When Zn₃GaCr₈S₁₆ (R3m, No. 160) is calculated with r2SCAN, the √⟨u_c²⟩ of S at 298 K is 0.077 Å and the rms displacement of S perpendicular to c at 298 K is 0.077 Å. We ran r2SCAN+rVV10 on CuZn(OH)₃Cl (P2₁/m, No. 11) and found that its root-mean-square displacement of chlorine atoms along a at 298 K is 0.133 Å, its r.m.s. amplitude of vibration of chlorine parallel to the b axis at 298 K is 0.135 Å and its √⟨u_c²⟩ of Cl at 298 K is 0.109 Å. When PdSe₂O₅ (C2/c, No. 15) is calculated with r2SCAN+rVV10, the root-mean-square displacement of oxygen atoms along a at 298 K is 0.111 Å, the r.m.s. amplitude of vibration of oxygen parallel to the b axis at 298 K is 0.116 Å and the √⟨u_c²⟩ of O at 298 K is 0.136 Å. We ran r2SCAN+U on Sr6FeIr2O12 (C2/m) and found that its root-mean-square displacement of strontium atoms along a at 298 K is 0.088 Å, its r.m.s. amplitude of vibration of strontium parallel to the b axis at 298 K is 0.088 Å, its √⟨u_c²⟩ of Sr at 298 K is 0.071 Å, its root-mean-square displacement of iron atoms along a at 298 K is 0.060 Å, its r.m.s. amplitude of vibration of iron parallel to the b axis at 298 K is 0.061 Å and its √⟨u_c²⟩ of Fe at 298 K is 0.070 Å. We ran r2SCAN+rVV10 on stannic sulfide (SnS₂) (R-3m, No. 166) and found that its √⟨u_c²⟩ of Sn at 298 K is 0.143 Å, its rms displacement of Sn perpendicular to c at 298 K is 0.082 Å, its √⟨u_c²⟩ of S at 298 K is 0.113 Å and its rms displacement of S perpendicular to c at 298 K is 0.102 Å. When La₂CrSbO₇ (Imma, No. 74) is calculated with r2SCAN+U, the root-mean-square displacement of antimony atoms along a at 298 K is 0.050 Å, the r.m.s. amplitude of vibration of antimony parallel to the b axis at 298 K is 0.051 Å, the √⟨u_c²⟩ of Sb at 298 K is 0.051 Å, the root-mean-square displacement of oxygen atoms along a at 298 K is 0.074 Å, the r.m.s. amplitude of vibration of oxygen parallel to the b axis at 298 K is 0.075 Å and the √⟨u_c²⟩ of O at 298 K is 0.075 Å. We ran r2SCAN+rVV10 on Sr₄BiSbO (I4mm, No. 107) and found that its √⟨u_c²⟩ of Sr at 298 K is 0.110 Å, its rms displacement of Sr perpendicular to c at 298 K is 0.104 Å, its √⟨u_c²⟩ of Bi at 298 K is 0.092 Å, its rms displacement of Bi perpendicular to c at 298 K is 0.102 Å, its √⟨u_c²⟩ of Sb at 298 K is 0.093 Å and its rms displacement of Sb perpendicular to c at 298 K is 0.098 Å. We ran r2SCAN+U on ZnCoPdO4 (Imma) and found that its root-mean-square displacement of zinc atoms along a at 298 K is 0.086 Å, its r.m.s. amplitude of vibration of zinc parallel to the b axis at 298 K is 0.072 Å, its √⟨u_c²⟩ of Zn at 298 K is 0.076 Å, its root-mean-square displacement of cobalt atoms along a at 298 K is 0.073 Å, its r.m.s. amplitude of vibration of cobalt parallel to the b axis at 298 K is 0.071 Å and its √⟨u_c²⟩ of Co at 298 K is 0.073 Å. We ran r2SCAN on BaPdF₄ (I4/mcm, No. 140) and found that its √⟨u_c²⟩ of Ba at 298 K is 0.121 Å, its rms displacement of Ba perpendicular to c at 298 K is 0.106 Å, its √⟨u_c²⟩ of Pd at 298 K is 0.098 Å, its rms displacement of Pd perpendicular to c at 298 K is 0.106 Å, its √⟨u_c²⟩ of F at 298 K is 0.144 Å and its rms displacement of F perpendicular to c at 298 K is 0.145 Å. When Sn3WO6 (C2/c) is calculated with r2SCAN+rVV10, the root-mean-square displacement of oxygen atoms along a at 298 K is 0.117 Å, the r.m.s. amplitude of vibration of oxygen parallel to the b axis at 298 K is 0.127 Å and the √⟨u_c²⟩ of O at 298 K is 0.115 Å. We ran r2SCAN on Sr₂ThH₈ (Immm, No. 71) and found that its root-mean-square displacement of hydrogen atoms along a at 298 K is 0.156 Å, its r.m.s. amplitude of vibration of hydrogen parallel to the b axis at 298 K is 0.158 Å and its √⟨u_c²⟩ of H at 298 K is 0.159 Å. We ran r2SCAN+U on Cs₂MnF₅ (P4/mmm, No. 123) and found that its √⟨u_c²⟩ of Cs at 298 K is 0.131 Å, its rms displacement of Cs perpendicular to c at 298 K is 0.174 Å, its √⟨u_c²⟩ of Mn at 298 K is 0.092 Å, its rms displacement of Mn perpendicular to c at 298 K is 0.116 Å, its √⟨u_c²⟩ of F at 298 K is 0.141 Å and its rms displacement of F perpendicular to c at 298 K is 0.150 Å. When BaCu2As2 (I4/mmm) is calculated with r2SCAN, the √⟨u_c²⟩ of Ba at 298 K is 0.108 Å, the rms displacement of Ba perpendicular to c at 298 K is 0.097 Å, the √⟨u_c²⟩ of Cu at 298 K is 0.119 Å, the rms displacement of Cu perpendicular to c at 298 K is 0.140 Å, the √⟨u_c²⟩ of As at 298 K is 0.126 Å and the rms displacement of As perpendicular to c at 298 K is 0.110 Å. We ran r2SCAN+rVV10 on Hg₃AsSe₄I (P6₃mc, No. 186) and found that its √⟨u_c²⟩ of I at 298 K is 0.134 Å and its rms displacement of I perpendicular to c at 298 K is 0.148 Å. When calcium tellurate (CaTeO₄) (Pbcn, No. 60) is calculated with r2SCAN, the root-mean-square displacement of calcium atoms along a at 298 K is 0.083 Å, the r.m.s. amplitude of vibration of calcium parallel to the b axis at 298 K is 0.079 Å, the √⟨u_c²⟩ of Ca at 298 K is 0.099 Å, the root-mean-square displacement of tellurium atoms along a at 298 K is 0.075 Å, the r.m.s. amplitude of vibration of tellurium parallel to the b axis at 298 K is 0.066 Å and the √⟨u_c²⟩ of Te at 298 K is 0.059 Å. When Zn₂Sc₂O₅ (R3m, No. 160) is calculated with r2SCAN, the √⟨u_c²⟩ of Zn at 298 K is 0.076 Å, the rms displacement of Zn perpendicular to c at 298 K is 0.087 Å, the √⟨u_c²⟩ of Sc at 298 K is 0.088 Å, the rms displacement of Sc perpendicular to c at 298 K is 0.070 Å, the √⟨u_c²⟩ of O at 298 K is 0.083 Å and the rms displacement of O perpendicular to c at 298 K is 0.080 Å.